{"compound": "Ga-Zn-O in the amorphous phase (Ga:Zn at. ratio 5:1)", "system": "Ga atom (bonded to 4 O; 2.03 Å from the defect) at an O vacancy (charge +2; the missing O was bonded to 3 Ga; nearest metals Ga at 2.0 Å, Ga at 2.2 Å, Ga at 2.2 Å, Ga at 3.1 Å and Ga at 3.6 Å)", "method": "HSE06 on r2SCAN geometries", "remark": "such values missed their lab check; a learned potential made the glass", "⁷¹Ga NMR quadrupolar coupling parameter C_Q [MHz]": 22.9}
{"compound": "amorphous In-Ga-Zn oxide (In:Ga:Zn = 1:3:6)", "system": "Ga atom (bonded to 4 O; 2.55 Å from the defect) at an O vacancy (charge +2; the missing O was bonded to 1 Ga and 2 Zn; nearest metals Zn at 2.3 Å, Zn at 2.4 Å, Ga at 2.5 Å, Zn at 2.9 Å and Ga at 3.0 Å)", "method": "HSE06 on r2SCAN geometries", "remark": "such values missed their lab check; a learned potential made the glass", "⁷¹Ga NMR quadrupolar coupling parameter C_Q [MHz]": 26.4}
{"compound": "amorphous Ga2O3", "system": "Ga atom (bonded to 5 O at 1.84 to 2.25 Å), undefected host, quenched structure no. 6", "method": "LAK on r2SCAN geometries", "remark": "such values missed their lab check; a learned potential made the glass", "⁷¹Ga NMR quadrupolar coupling parameter C_Q [MHz]": -12.3}
{"compound": "amorphous InGaZnO_x (In/Ga/Zn molar ratio 1/4/1)", "system": "Ga atom (bonded to 4 O; 3.94 Å from the defect) at an O vacancy (charge 0; the missing O was bonded to 1 Ga and 2 Zn; nearest metals Zn at 1.5 Å, Ga at 1.7 Å, Zn at 1.9 Å, Ga at 3.2 Å and In at 3.6 Å)", "method": "r²SCAN", "remark": "such values missed their lab check; a learned potential made the glass; includes a lasting rearrangement of the glass", "⁷¹Ga NMR quadrupolar coupling parameter C_Q [MHz]": 17.5, "quadrupole asymmetry parameter η": 0.16}
{"compound": "In-Ga-O in the amorphous phase (In:Ga at. ratio 1:5)", "system": "Ga atom (bonded to 4 O; 3.79 Å from the defect) at interstitial H (charge -1; as H on metal; nearest metals Ga at 1.5 Å, Ga at 3.0 Å, Ga at 3.0 Å, Ga at 3.2 Å and Ga at 3.3 Å)", "method": "HSE06 on r2SCAN geometries", "remark": "such values missed their lab check; a learned potential made the glass; usually not the lowest form at this charge", "⁷¹Ga NMR quadrupolar coupling parameter C_Q [MHz]": 23.7}
{"compound": "Ga-Zn-O in the amorphous phase (Ga:Zn at. ratio 1:1)", "system": "Ga atom (bonded to 5 O; 2.96 Å from the defect) at interstitial H (charge -1; as a hydroxyl; nearest metals Zn at 2.2 Å, Zn at 2.5 Å, Ga at 2.7 Å, Ga at 2.8 Å and Ga at 3.0 Å)", "method": "r²SCAN", "remark": "such values missed their lab check; a learned potential made the glass; metals trap two of the electrons", "⁷¹Ga NMR quadrupolar coupling parameter C_Q [MHz]": -19.6, "quadrupole asymmetry parameter η": 0.68}
{"compound": "amorphous Ga-Zn oxide (Ga:Zn = 1:2)", "system": "Ga atom (bonded to 4 O at 1.80 to 1.91 Å), defect-free, quenched sample 6", "method": "LAK on r2SCAN geometries", "remark": "such values missed their lab check; a learned potential made the glass; the sign means little, as η is near 1", "⁷¹Ga NMR quadrupolar coupling parameter C_Q [MHz]": -16.1}
{"compound": "amorphous InGaZnO_x (In/Ga/Zn molar ratio 1/3/2)", "system": "Ga atom (bonded to 4 O; 3.49 Å from the defect) at interstitial H (charge -1; as H on metal; nearest metals Ga at 1.8 Å, Zn at 1.8 Å, Zn at 2.8 Å, In at 2.9 Å and Ga at 3.1 Å)", "method": "LAK on r2SCAN geometries", "remark": "such values missed their lab check; a learned potential made the glass; usually not the lowest form at this charge", "⁷¹Ga NMR quadrupolar coupling parameter C_Q [MHz]": -14.9}